Computed values

N$_{2}$NbTi (space group No. 123), -1.6% [001] uniaxial strain by DFT-PBE (remark: doubtful: the k-mesh, or the interpolation on it, may be too coarse) → near-Fermi-level density of states (DOS, window half-width ≈ 0.2 eV) 0.475 states/eV per atom, avg. Fermi velocity v$_{F}$ 7.502 10⁵ m/s
N$_{2}$SiZn (space group No. 160) by PBE+D3(BJ) → reciprocal of the direction-averaged inverse hole effective mass 0.581 mₑ
AgGa$_{2}$NaS$_{4}$ (space group No. 12), at 1 GPa by DFT-PBE → conduction-band effective mass 0.16 mₑ
Ge2CO2 (space group I-4m2) by PET-MAD-S 1.6+D3(BJ) (machine-learned potential) → volume per atom 11.8 Å³ per atom
cubic AsB (space group No. 216), biaxially strained by +0.5% in the (001) plane by SevenNet-l3i5 (machine-learned potential) → ΔE vs. the undeformed cell 0.407 meV atom⁻¹, average in-plane stress (tensile positive) 0.931 GPa
NbSi2C3 (space group Imm2) by DFT-PBE → calculated energy band gap 0.00 eV
SnTe$_{2}$Zn (space group No. 115) by PET-MAD-S 1.6 (machine-learned potential) → volume per atom 36.2 Å³ per atom
Al$_{2}$LuO$_{6}$Y (space group No. 164), biaxially strained by +1% in the (10$\bar{1}$0) plane by PBE0@PBE → calculated energy band gap 6.11 eV
Pb2ZrTiO6 (space group Pmm2) by MACE-MPA-0 (machine-learned potential) (remark: doubtful: it relaxed to a cell whose proportions differ from the given one's by over 8%) → volume per atom 14.7 Å³ per atom
Ca$_{2}$O$_{6}$PtTi (space group No. 12), biaxially strained by +0.5% in the (010) plane by DFT-PBEsol → reciprocal of the direction-averaged inverse hole effective mass 2.836 mₑ, ΔE vs. the undeformed cell 0.543 meV atom⁻¹, average in-plane stress (tensile positive) 1.945 GPa
Cd$_{2}$MgSeTe$_{2}$ (space group No. 8), +1.5% [010] uniaxial strain by r2SCAN+D4 → calculated energy band gap 1.61 eV
CsRbZrF6 (space group P-3m1), P-3m1 order with 100% unlike pairs by DFT-PBE → conduction-band effective mass 3.35 mₑ
BeLu$_{2}$P$_{2}$S (space group No. 187) by DFT-r2SCAN → volume per atom 23.6 Å³ per atom
CaAl2Si2-type As$_{2}$BaMg$_{2}$ by RPBE → volume per atom 28.4 Å³ per atom
CoH$_{5}$LiSc (space group No. 129), biaxially strained by +1.5% in the (001) plane by DFT-PBE → volume per atom 8.6 Å³ per atom
PbSnO2 (space group P4mm), +0.5% uniaxial strain along [110] by rev-vdW-DF2 → mean strain normal to the load axis -0.148 %